First-principles data

r2SCAN gives Al2Pd4Ti3 (space group C2/m) (remark: metallic, and in good metals electrons carry most of the heat) a bulk/shear modulus ratio of 3.80, a longitudinal acoustic velocity of 5.29 km s⁻¹, a shear wave velocity of 2.34 km s⁻¹, an average speed of sound of 2.64 km s⁻¹, a Debye temperature T_D of 317 K and a minimum lattice thermal conductivity κ_min of 0.90 W/(m K).